First-principles data

- Ti0.69Zr0.31O2 glass: DFT-r2SCAN (remark: a learned potential made the glass) total dielectric constant (electronic + ionic) 28.8